{"compound": "Ga–P bond cleavage in Ga(OH)2(H2O)-PH2 (a cluster model of GaP) by HF in aqueous solution", "system": "3 additional explicit waters, etchant concentration 1 mol/L, via initial coordination of the entering group to the metal", "method": "LC-ωPBE-D3(BJ)/SMD//B3LYP-D4", "remark": "this method missed its lab check; in ωB97M-V/SMD it lies below a neighboring minimum, so is no barrier from that side; includes the metal's uptake of water; the metal may hold too few waters", "G_rel of the 3rd TS (Ga-P bond-breaking step, T = 25 °C, zero at isolated reactants) [kJ/mol]": -16.5}